- GaN, iron dopant on a gallium site paired with an indium dopant on a gallium site, net spin 5 μB at charge 0 and 4 μB at charge -1, in a metastable form at charge -1: HSE06 ΔQ (0/-1) 0.94 amu^½ Å, max. atomic displacement, 0/-1 0.08 Å
- hydrogen interstitial near the heterointerface of an amorphous La₂O₃ film on amorphous SiO₂, 4.0 Å into the amorphous La2O3 from interface 1, bonded to 1 O at charge +2, bonded to 2 La at charge -1: HSE06 (remark: one site in one model; its depth differs with its charge; this method missed its lab check; includes rebonding) ΔQ (+1/-1) 10.3 amu^½ Å
- a P vacancy near the interface of HfO2 on In-terminated InP(001), 4.9 Å into the InP from interface 2, the lower cation-terminated (001) face of InP against HfO2, at a site bonded to 4 In: HSE06 (remark: one site in one model; this method missed its lab check; includes rebonding) ΔQ (+1/-1) 15.1 amu^½ Å
- beta-Si₃N₄, nitrogen vacancy paired with an interstitial hydrogen atom, on the N site with 3 Si neighbours at a mean 1.74 Å, net spin 1 μB at charge -1 and 0 μB at charge -2, in a metastable form at charge -1: HISS (remark: one charge is never the lowest (negative U)) ΔQ (-1/-2) 1.78 amu^½ Å, max. atomic displacement, -1/-2 0.26 Å
- tetragonal SrTiO₃, osmium dopant on a titanium site, net spin 1 μB at charge +3 and 2 μB at charge +2: HSE06 (remark: depends on the cell's size; may include a distortion of the host itself) ΔQ (+3/+2) 1.58 amu^½ Å, max. atomic displacement, +3/+2 0.07 Å
- Ga_As defect near the Al₂O₃-on-In₀.₅Ga₀.₅As(110) interface, 3.1 Å into the In0.5Ga0.5As from interface 1, the upper (110) face of In0.5Ga0.5As against Al2O3, at a site bonded to 2 Ga + 2 In: HSE06 (remark: one site in one model; one charge is only metastable; this method missed its lab check; includes rebonding) ΔQ (0/-2) 17.8 amu^½ Å
- rhombohedral perovskite LaAlO₃, cobalt dopant on an aluminum site, net spin 3 μB at charge -1 and 2 μB at charge -2: HSE06 ΔQ (-1/-2) 2.26 amu^½ Å, max. atomic displacement, -1/-2 0.08 Å
- β-Ga₂O₃ in C2/m, gold dopant on a gallium site, on the Ga site with 6 O neighbours at a mean 2.00 Å, net spin 0 μB at charge 0 and 1 μB at charge -1: HISS ΔQ (0/-1) 2.58 amu^½ Å, max. atomic displacement, 0/-1 0.22 Å